AgCuZn$_2$ in I$\bar{4}$m2
functional: r2SCAN
density of states within about 0.2 eV of the Fermi energy: 0.222 states/eV per atom
Fermi velocity averaged over the Fermi surface: 12.74 10⁵ m/s
polarization-averaged intraband plasma energy: 8.690 eV
bare in-plane plasma frequency ω$_p$,ab: 9.422 eV
bulk resistivity × MFP, directional mean: 8.928 10⁻¹⁶ Ω m²
ρλ perpendicular to the c-axis: 7.829 10⁻¹⁶ Ω m²

Ca2MgO3 in P-3m1
functional: PBEsol
C$_{13}$: 66.64 GPa
C$_{33}$: 252.1 GPa
C$_{44}$: 85.62 GPa
ν (Hill average): 0.234
longitudinal wave velocity of the polycrystalline aggregate: 8.182 km s⁻¹
speed of sound (shear waves, polycrystal): 4.818 km s⁻¹

YAgSSe in Cmm2, ε = +2.25% along [010], all other strain components zero
functional: PBEsol
lowest zone-center optical phonon frequency (negative if imaginary): 39.43 1/cm

W2Nb2Si7Ge in I4mm
functional: r2SCAN
formation energy per atom: -0.33 eV/atom